Simulation summary

formula  symmetry  case  theory  result
YMnC  No. 129  -  PBEsol  C33 136.7 GPa; C44 38.27 GPa; ν_VRH 0.298; longitudinal sound velocity vl (polycrystalline) 5.474 km/s; shear sound speed (polycrystalline) 2.937 km/s; θD^el 400.8 K
AlBP2  No. 115  -  PBE  C33 230.5 GPa; C44 89.19 GPa; ν_VRH 0.220; Vickers hardness HV from an empirical formula 11.44 GPa; longitudinal sound velocity vl (polycrystalline) 9.029 km/s; shear sound speed (polycrystalline) 5.412 km/s
Pt2ZnAg  No. 123  -  PBE  C33 215.2 GPa; C44 89.54 GPa
Sr2TiSnO6  P4/mmm  -  PBE  C33 296.0 GPa; C44 91.61 GPa
KTlI2  P4/mmm  -  PBE  C33 31.03 GPa; C44 3.39 GPa; ν_VRH 0.316; longitudinal sound velocity vl (polycrystalline) 2.085 km/s; shear sound speed (polycrystalline) 1.081 km/s; θD^el 105.2 K
3R-MoSSe  R3m  -  PBE+D3(BJ)  C33 60.81 GPa; C44 25.15 GPa; ν_VRH 0.202
ordered In0.5Ga0.5N  No. 156  -  PBEsol  C33 309.4 GPa; C44 59.81 GPa
In2GaP3  No. 119  -  PBE  C33 98.52 GPa; C44 46.56 GPa; ν_VRH 0.263; Vickers hardness HV from an empirical formula 5.451 GPa; longitudinal sound velocity vl (polycrystalline) 5.032 km/s; shear sound speed (polycrystalline) 2.854 km/s
BiSc2InN4  No. 123  in the YSc2InN4 lattice  PBEsol  C33 384.0 GPa; C44 82.68 GPa
Mg3CdSnSiO8  R3m  -  PBEsol  C33 243.4 GPa; C44 60.70 GPa; ν_VRH 0.320; longitudinal sound velocity vl (polycrystalline) 6.936 km/s; shear sound speed (polycrystalline) 3.569 km/s; θD^el 533.8 K
LaYSb2  No. 123  -  LDA  C33 165.6 GPa; C44 22.40 GPa; ν_VRH 0.261; longitudinal sound velocity vl (polycrystalline) 4.222 km/s; shear sound speed (polycrystalline) 2.401 km/s; θD^el 254.3 K
ordered Si0.5Ge0.5  No. 156  -  GFN1-xTB (tight binding)  C33 138.3 GPa; C44 33.53 GPa